We ran r2SCAN on the (11-1) surface of Nb3Os2CuSn3 [Cc] (remark: may be polar) and found that its specific surface energy is 2.03 J/m^2.

We ran r2SCAN on a (10-14)-oriented neodymium magnesium titanate surface [R-3, no. 148] (remark: 4f levels left out) and found that its ionization potential (IP) is 6.30 eV.

We ran PBE on Zr2Rh [I4/mcm, no. 140] and found that its E_f is -0.56 eV atom⁻¹.

When GaN: GaN with 2 N added, in charge state +1, structure 7eb152 is calculated with our DFT code (PBEsol), the E − E_start is -0.52 eV.

We ran RPBE on the −1.5% strained Pt/Ir/Ru(0001) surface at a temperature of 75 °C and a pressure of 100 Pa and found that its minimum energy change for swapping with a second-layer atom is 0.76 eV, its forward barrier of the O + H step is 0.61 eV and its Ea(OH + H) is 0.24 eV.

We ran VASP (PBEsol, Makov-Payne) on 3-fold coordinated VO with a neighboring Si atom in HfO2 for Δμ(O) = −3 eV and found that its trap depth of the first electron is 1.07 eV, its optical trap energy of the first electron is 2.08 eV and its EB is 0.855 eV.

When AlN: AlN with 3 N, 1 Sc and 1 Si added, and 2 Al removed, in charge state +1, structure c873f2 is calculated with our DFT code (PBEsol), the E − E_start is -0.32 eV.

We ran r²SCAN+rVV10 on a (001)-oriented lead hydroxychloride surface [C2/m, no. 12] and found that its ionization potential (IP) is 6.13 eV.